DFT results

Task: estimate the HISS result for a Ge dangling bond (backed by two Ge and one O) near the interface of GeO2 on Ge(001) (0.9 Å into the Ge from interface 1, total charge 0, reaction: Ge• + HF → Ge-F + H) (remark: one path at one site in one model; the path dips below its end; not checked against measurements).
Answer: formation energy of the final state from the neutral dangling bond and gas-phase HF 1.41 eV